Computed values

Ba(C2H2O4)(C2O4)·2H2O (C2/c, #15) | r2SCAN+rVV10 | first-order pressure coefficient of the electronic gap: 37.6 meV/GPa | computed volume deformation potential of the band gap a_V: -1.25 eV | B: 33.2 GPa
Y2GeCl8 (C2/m, #12) | r2SCAN + SOC | valence-band spin splitting Δ_v: 0.00 meV | coefficient α of the SOC-induced valence-band spin splitting: 0.00 eV Å | spin splitting of the conduction band: 0.00 meV | k-linear conduction-band spin-splitting coefficient: 0.00 eV Å